Calculated properties

SevenNet-0 (machine-learned potential) gives Fe6PtNi [P4/mmm] (remark: doubtful: it relaxed to a cell whose proportions differ from the given one's by over 8%) an elastic stiffness c44 of 96.24 GPa, a Poisson's ratio (Voigt–Reuss–Hill average) of 0.419, a longitudinal sound speed in the polycrystalline material of 5.707 km/s, a transverse elastic wave velocity in the polycrystal of 2.126 km/s and a Debye temperature (elastic) of 311.4 K.
HSE06 hybrid DFT predicts that a sheet of BiSbSe2Te has a theoretical band gap Eg of 1.3 eV.
DFT-LDA gives InAlGa2S6 [Cm] an average electron effective mass of 0.18 m_e.
MS2 gives WCo2 [P-3m1] a N(E) within ~0.2 eV of EF of 0.667 states/eV per atom, a ⟨vF⟩ of 4.595 10⁵ m/s, a spin polarisation of the electronic states near the Fermi level of 18.17 % and a maximum spin magnetic moment on a single atom of 1.531 μB.
r2SCAN meta-GGA predicts that VSnO4 [Pnc2] has a maximum spin magnetic moment on a single atom of 1.033 μB.
DFT-LDA gives Ca2CdCuS4 [P4/mmm] a ΔHf of -1.2 eV atom⁻¹.
DFT (PBE) predicts that a nanosheet of MoReS4 has an a-axis length of 3.139 Å, a b of 5.559 Å, an average distance from each atom to its closest neighbor of 2.396 Å, a thickness t measured between outermost atomic centres of 3.272 Å, a minimum first-shell distance around Re of 2.379 Å and a maximum first-shell bond length around rhenium of 2.414 Å.
DFT (PBEsol) gives Co3Pd [Imm2] (no spin) a N(E) within ~0.4 eV of EF of 2.558 states/eV per atom and an E − E(FM start) of 308.9 meV per Co atom.